Formula; Space group; Functional; Remark; Average distance from the As site to its 6 nearest neighbors [Å]
BaSrAsSbO6; Cm; r2SCAN; -; 2.205
CaPdAs2O6; R3; PBEsol; doubtful: the cell may not be fully relaxed; 2.441
AsSb3Se4Te2; Pm; r2SCAN+D3(BJ); -; 2.874
Na2ScAsS4; P2/m; r2SCAN; -; 2.591
AsSbSeTe2; C2/m; r2SCAN+D3(BJ); -; 2.863